Simulation summary

| Crystal | Symmetry | Theory | Theoretical minimum direct band gap [eV] | Mass per unit volume [g/cm^3] | Energy relative to the most stable decomposition products [meV per atom] |
|---|---|---|---|---|---|
| CuMg3O4 | No. 221 | HSE06 | 2.00 | 4.46 | 56 |